DFT results

Crystal & System & Method & Remark & Result \\
\hline
the reaction Rh(acac)(CO)* → Rh(CO)* + acac* on Rh(211) & acac: acetylacetonate & optB88-vdW//rev-vdW-DF2 & this method puts whole depositions too far uphill & reaction energy relative to isolated adsorbed species, without coadsorbate interactions -0.09 eV \\
hydroxylated monoclinic ZrO2(-111), with 4.5 bridging OH per nm² & reaction RuCpEt(CO)2 → Ru(C5H5)Et(CO)* + CO (RuCpEt(CO)2 = dicarbonyl(cyclopentadienyl)(ethyl)ruthenium), 1.33 nm² cell & r2SCAN+rVV10 & not checked against measurements & reaction energy from the separated reactants to the adsorbed products -0.13 eV; ΔEr for non-interacting reactants going to non-interacting products 0.39 eV; gaseous product desorption energy 0.52 eV \\
Si(100)-(2×1):H with one H per dimer atom & reaction Si2H6 → SiH2(SiH3)* + H* (opening one of the surface's Si-Si bonds), 1.18 nm² supercell & rev-vdW-DF2//r2SCAN+rVV10 & not checked against measurements & reaction energy from the separated reactants to the adsorbed products -0.37 eV \\
SiFI* -> SiI* + F* on PtSi(011) with Si termination, in the b < a < c setting & - & r2SCAN+rVV10//rev-vdW-DF2 & not checked against measurements & reaction energy relative to isolated adsorbed species, without coadsorbate interactions -0.60 eV \\
a-HfO₂ slab with 6.7 surface OH per nm² & reaction O-H* + hexyne → O-(hexyne·H)* (hexyne = 3-hexyne), 1.19 nm² supercell & optB88-vdW//r2SCAN+rVV10 & not checked against measurements; one patch of a glass that a learned potential made & reaction energy from the separated reactants to the adsorbed products -1.92 eV \\
the reaction Sc(CH3CH(CH2)CH3)Br2* → ScBr2* + CH3CH(CH2)CH3* on Al/Sc-terminated Al3Sc(111) & - & rev-vdW-DF2 & this method puts whole depositions too far uphill & reaction energy relative to isolated adsorbed species, without coadsorbate interactions 0.17 eV \\
reaction TiBr* → Ti* + Br* on Si-terminated C54-TiSi2(111) precovered with 8.8 Si per nm² & surface cell area 1.36 nm² & RPBE//rev-vdW-DF2 & this method puts whole depositions too far uphill & reaction energy relative to isolated adsorbed species, without coadsorbate interactions 0.82 eV \\
Langmuir–Hinshelwood step H₂* + Cl* → HCl* + H* on Co/Si-terminated CoSi₂(110) & - & r2SCAN+rVV10//rev-vdW-DF2 & not checked against measurements & reaction energy relative to isolated adsorbed species, without coadsorbate interactions 1.02 eV \\
pristine Ru(0001) & reaction [C2H3O2]* + RuCpEt(CO)2 → [C2H3O2]Ru(C5H5)Et(CO)* + CO (RuCpEt(CO)2 = dicarbonyl(cyclopentadienyl)(ethyl)ruthenium) at a full inhibitor layer of acetic acid (bound by AcOH → C2H3O2* + ½ H2; 7.6 per nm²), 1.57 nm² supercell & r2SCAN+rVV10 & not checked against measurements & reaction energy from the separated reactants to the adsorbed products 2.06 eV; ΔEr for non-interacting reactants going to non-interacting products 2.19 eV \\
(100) surface of copper carrying 1.0 I per nm² on the terrace & etch step *CuI + *I → CuI2(g) (the Cu is an adatom, and takes I from the terrace), 1.01 nm² surface cell & r2SCAN+rVV10 & not checked against measurements; the open-shell product is less sure & ΔE to the separated products 4.50 eV; energy change on desorption of the gaseous product 4.43 eV \\
Ni(PF₃)(a) → Ni(a) + PF₃(a) on the NiSi₂(111) surface terminated by Si & - & rev-vdW-DF2 & this method puts whole depositions too far uphill & reaction energy relative to isolated adsorbed species, without coadsorbate interactions 1.06 eV \\
the reaction CH3CH2CH2CH3* → CH3CH2CH2CH2* + H* on Ru/Si-terminated CsCl-type RuSi(110) & - & optB88-vdW//rev-vdW-DF2 & not checked against measurements & reaction energy relative to isolated adsorbed species, without coadsorbate interactions 0.59 eV \\
CH₃CH₂CH₂CH₂(a) → CH₃CH₂CH₂CH(a) + H(a) on the Ni(111) facet & - & r2SCAN+rVV10//rev-vdW-DF2 & not checked against measurements & reaction energy relative to isolated adsorbed species, without coadsorbate interactions -0.14 eV \\
elementary step Al(CH₃)I* + * → Al(CH₃)* + I* on θ-CuAl₂(001) with Al termination & - & r2SCAN+rVV10//rev-vdW-DF2 & this method puts whole depositions too far uphill & reaction energy relative to isolated adsorbed species, without coadsorbate interactions 0.01 eV \\
otherwise H-covered 4H-SiC(000-1) with bilayer steps & reaction SiCl2(g) → SiCl2* (addition to dangling bonds; the Si atom bridges the two sites) at an atom of a step's edge and the lower terrace's nearest (bare Si and bare C), 2.62 nm² cell & RPBE//r2SCAN+rVV10 & not checked against measurements & overall reaction energy, from the separated reactants to the product -2.87 eV \\
reaction Al(CH3CH(CH2)CH3)2* + Co(tmeda)Cl2* → Al(CH3CH(CH2)CH3)2Cl* + Co(tmeda)Cl* on Al/Co-terminated CoAl(110) & tmeda: tetramethylethylenediamine & r2SCAN+rVV10//rev-vdW-DF2 & this method puts whole depositions too far uphill; the energy of spin polarization is rev-vdW-DF2's; the slab's lower magnetic state isn't used & reaction energy relative to isolated adsorbed species, without coadsorbate interactions -0.70 eV \\
splitting of Hf(NH)Cl₄* into HfCl₄* + NH* on the mixed hafnium/nitrogen-terminated HfN(100) surface & - & RPBE//rev-vdW-DF2 & this method puts whole depositions too far uphill; the program warned about an electronic state & reaction energy relative to isolated adsorbed species, without coadsorbate interactions 1.08 eV \\
amorphous Si₃N₄ with surface densities of 4.3 NH₂ and 4.3 NH per nm² & reaction [C2H3O2]* + Hf(NEtMe)4 → NEtMe* + [C2H3O2]Hf(NEtMe)3 (Hf(NEtMe)4 = tetrakis(ethylmethylamido)hafnium) at a full inhibitor layer of acetic acid (bound by AcOH + NH2* → C2H3O2* + NH3; 4.3 per nm²), 1.16 nm² supercell & optB88-vdW//r2SCAN+rVV10 & not checked against measurements; its edge-sharing tetrahedra may be unusually reactive; one patch of a glass that a learned potential made; the slab has a lower form & reaction energy from the separated reactants to the adsorbed products -1.64 eV; ΔEr for non-interacting reactants going to non-interacting products -0.65 eV \\
dried amorphous SiO2, with strained, exposed Si and 1.4 free OH per nm² & reaction SiH4 → SiH3* + H* (opening one of the surface's Si-O bonds), 1.45 nm² cell & ωB97M-V//r2SCAN+rVV10 with a CCSD(T) cluster correction & not checked against measurements; one patch of a glass that a learned potential made; the slab has a lower form & reaction energy from the separated reactants to the adsorbed products -1.53 eV \\
Cu₂O(100) with 5.6 bridging OH per 100 Å² (model for the native oxide on copper) & reaction O-H* + Ti(NMe2)4 → O-Ti(NMe2)3* + HNMe2 (Ti(NMe2)4 = tetrakis(dimethylamido)titanium), 1.43 nm² supercell & HSE06-D3(BJ)//r2SCAN+rVV10 & not checked against measurements & reaction energy from the separated reactants to the adsorbed products -1.65 eV; ΔEr for non-interacting reactants going to non-interacting products -1.82 eV; gaseous product desorption energy -0.17 eV \\
surface step SiH₄* + Br* ⟶ SiH₃* + HBr* on Mo₃Si(110) terminated by Si & - & optB88-vdW//rev-vdW-DF2 & not checked against measurements & reaction energy relative to isolated adsorbed species, without coadsorbate interactions 1.19 eV \\
CH₃CH₂OH* + O* -> CH₃CH₂O* + OH* on Mo (110) & - & RPBE//rev-vdW-DF2 & not checked against measurements & reaction energy relative to isolated adsorbed species, without coadsorbate interactions -0.30 eV \\
formation of Ta(HCl)(NH)Cl₂* from Ta(NH₂)Cl₃* on the N-terminated (101̄1) facet of ε-phase TaN & - & rev-vdW-DF2 & this method puts whole depositions too far uphill & reaction energy relative to isolated adsorbed species, without coadsorbate interactions 1.17 eV \\
MoO₂(ads) → MoO(ads) + O(ads) on tetragonal MoSi₂(112) (Si termination, O precoverage 12.1 nm⁻²) & surface cell area 1.24 nm² & RPBE//rev-vdW-DF2 & this method puts whole depositions too far uphill; the surface itself rearranges; the layer rearranges into a higher form than its reference, and a lower one may exist; an adsorbed atom has sunk below the surface; the layer has a lower arrangement that the search missed; may include a further rebuilding of the surface; the products may have a lower form, or attract & reaction energy relative to isolated adsorbed species, without coadsorbate interactions 0.33 eV \\
the reaction Si3H8* + I* → SiH3SiH2SiH2* + HI* on Sc/Si-terminated ScSi(010) (axes c < a < b) & - & r2SCAN+rVV10//rev-vdW-DF2 & not checked against measurements; the program warned about an electronic state & reaction energy relative to isolated adsorbed species, without coadsorbate interactions 2.36 eV \\
the reaction MoO(HCl)(NH)* → MoO(NH)* + HCl* on Mo/N-terminated β-Mo2N(001) & - & rev-vdW-DF2 & this method puts whole depositions too far uphill & reaction energy relative to isolated adsorbed species, without coadsorbate interactions -0.11 eV \\
pristine W(110) & reaction HfI4 → HfI3* + I* at a full inhibitor layer of bis(dimethylamino)dimethylsilane (bound by SiMe2(NMe2)2 → SiC4H12N* + C2H6N*; 1.3 per nm²), 1.48 nm² supercell & r2SCAN+rVV10 & not checked against measurements; the inhibitors move aside, over an unknown barrier & reaction energy from the separated reactants to the adsorbed products -1.60 eV \\
ring opening of cyclic C6* to a C6* chain on the Al-terminated Al₃Ti(110) surface & chain-C6: a chain of bare carbon atoms, ring-C6: a ring of bare carbon atoms & RPBE//rev-vdW-DF2 & not checked against measurements; the surface itself rearranges & reaction energy relative to isolated adsorbed species, without coadsorbate interactions -0.77 eV \\
SiF₂N(CH₃)₂* → N(CH₃)₂* + SiF₂* on Ni-terminated δ-Ni₂Si(100) (b < a < c) & - & optB88-vdW//rev-vdW-DF2 & not checked against measurements & reaction energy relative to isolated adsorbed species, without coadsorbate interactions 0.64 eV \\
CH₂CH_ads → CH₂C_ads + H_ads on silicon-terminated tetragonal WSi₂(112) & - & RPBE//rev-vdW-DF2 & not checked against measurements; the surface itself rearranges & reaction energy relative to isolated adsorbed species, without coadsorbate interactions -0.06 eV \\
the reaction cyclo[CH2CH2CH2CHCH]* → cyclo[CH2CH2CHCHCH]* + H* on Si-terminated IrSi(011) (axes b < a < c) & - & RPBE//rev-vdW-DF2 & not checked against measurements & reaction energy relative to isolated adsorbed species, without coadsorbate interactions -0.03 eV \\
a-SiBCN containing 8 at.% H (Si₂₈B₂₄N₅₄C₈H₁₀ cell) & reaction Si-N + HF → Si-F + H-N of one molecule with one Si-N bond, single representative site, r(Si–N) = 1.74 Å, 4 N on the attacked Si, 1 B + 2 Si on the leaving N, angles to the bond 116°/121° & rev-vdW-DF2 on r2SCAN+rVV10 geometries & the same calculation in r2SCAN+rVV10 missed its lab check on reaction energies; the glass is a bond-switching model; other bonds change too; this glass's gap and easiest reactions may be those of defects; the attacked bond doesn't fully break & reaction energy relative to the gas-phase molecule and the pristine glass (negative = exothermic) -0.03 eV \\